TiMo8 (C2/m), (100) surface, 12.0 Å film; PET-OMat-S (machine-learned potential); surface energy: 3.0 J/m^2
InAl₄As₂Sb₃ (010) surface (Cm), film thickness 4.3 Å; DFT-LDA (remark: doubtful: it includes the strain energy of another functional's geometry); surface energy: 0.6 J/m^2
Ir₄RhAl₅ (110) surface (P4/mmm), film thickness 4.2 Å; GGA-PBEsol; surface energy: 2.4 J/m^2
CaTi2N3 (Immm), (010) surface, 6.2 Å film; r²SCAN; surface energy: 1.3 J/m^2
ZrAuGa (112̄0) surface (P6₃mc), film thickness 8.7 Å; AM05 (remark: doubtful: it includes the strain energy of another functional's geometry); surface energy: 2.0 J/m^2
InAl2P2Sb (I-4m2), (100) surface, 6.2 Å film; PET-OMAD-S (machine-learned potential); surface energy: 0.8 J/m^2
EuGa (001) surface (C2/m), film thickness 5.2 Å; GGA-PBEsol; surface energy: 0.8 J/m^2
Sr2Sn2Bi (Cmmm), (110) surface, 13.1 Å film; vdW-DF (remark: doubtful: it includes the strain energy of another functional's geometry); surface energy: 0.5 J/m^2
Pd₇AlGe₂ (100) surface (I4/mmm), film thickness 8.0 Å; HISS (remark: doubtful: it includes the strain energy of another functional's geometry); surface energy: 1.3 J/m^2
Mg₂Cd₃S₄Te (112̄0) surface (R3m), film thickness 6.3 Å; HISS (remark: doubtful: it includes the strain energy of another functional's geometry); surface energy: 0.5 J/m^2
BaBi₂O₆ (101̄1) surface (P3̄1m), film thickness 14.8 Å; SevenNet-0+D3(BJ) (machine-learned potential); surface energy: 0.8 J/m^2
NiCuAl₂ (110) surface (P4/mmm), film thickness 6.1 Å; SevenNet-0 (machine-learned potential); surface energy: 1.1 J/m^2
MgTiAu4 (P4/mmm), (110) surface, 9.6 Å film; PET-OMAD-S (machine-learned potential); surface energy: 1.1 J/m^2
MgRuNiGa (110) surface (F4̄3m), film thickness 6.3 Å; r²SCAN; surface energy: 1.8 J/m^2
PtAuAg₂ (010) surface (C2/m), film thickness 8.5 Å; PET-MAD-S 1.6 (machine-learned potential); surface energy: 1.3 J/m^2
TiAgCuAl (110) surface (P4mm), film thickness 4.0 Å; r²SCAN; surface energy: 1.6 J/m^2
Mg₅Y (101) surface (P4/mmm), film thickness 10.0 Å; TM (remark: doubtful: it includes the strain energy of another functional's geometry); surface energy: 1.1 J/m^2
CoPt₄Ni₄ (100) surface (I4/mmm), film thickness 15.8 Å; r²SCAN; surface energy: 2.2 J/m^2
Pb₅S₄Te (010) surface (Immm), film thickness 12.1 Å; PET-OMAD-S (machine-learned potential); surface energy: 0.1 J/m^2
RuB (I41md), (110) surface, 6.0 Å film; optPBE-vdW (remark: doubtful: it includes the strain energy of another functional's geometry); surface energy: 2.8 J/m^2
TiNbMo₂ (110) surface (Fm3̄m), film thickness 6.7 Å; GGA-PBEsol; surface energy: 2.6 J/m^2
FePt4 (I4/m), (110) surface, 4.3 Å film; MEAM (force field); surface energy: 2.7 J/m^2
AgCu₆ (010) surface (Immm), film thickness 5.2 Å; HSE (remark: doubtful: it includes the strain energy of another functional's geometry); surface energy: 1.3 J/m^2
TiNi₂Cu (110) surface (P4/mmm), film thickness 10.7 Å; r²SCAN+rVV10; surface energy: 2.1 J/m^2
Li₂O (001) surface (P4₂/mnm), film thickness 9.2 Å; rigid-ion Morse (force field); surface energy: 1.0 J/m^2
CaLa₂Zn (110) surface (P4mm), film thickness 10.3 Å; GGA-PBEsol; surface energy: 0.8 J/m^2
Heusler HfNi₂Al (110) surface (Fm3̄m), film thickness 8.5 Å; WC (remark: doubtful: it includes the strain energy of another functional's geometry); surface energy: 2.1 J/m^2
Sc₂GaSn₃ (001) surface (I4₁/amd), film thickness 15.1 Å; GGA-PBEsol; surface energy: 1.0 J/m^2
WPd₄ (001) surface (I4/m), film thickness 7.6 Å; PET-OMat-S (machine-learned potential); surface energy: 2.0 J/m^2
ZrAg₂In (110) surface (P4mm), film thickness 4.5 Å; r²SCAN+D3(BJ)-ATM; surface energy: 1.3 J/m^2
Y₅NiSe₄ (001) surface (I4/m), film thickness 11.4 Å; MACE-MPA-0 (machine-learned potential); surface energy: 0.6 J/m^2
MnAl (110) surface (Pm3̄m), film thickness 18.5 Å; HSE (remark: doubtful: it includes the strain energy of another functional's geometry); surface energy: 1.1 J/m^2